DFT-PBE gives B27-titanium monoboride a maximum first-shell bond length around boron of 1.811 angstrom.
rev-vdW-DF2 gives WMoSe2Te2 (P3m1) (+0.75% uniaxial strain along [11-20]) a hole effective mass m_h* harmonically averaged over directions of 1.123 mₑ, a ΔE vs. the undeformed cell of 0.546 meV/atom and a σ (uniaxial, tension positive) of 1.061 GPa.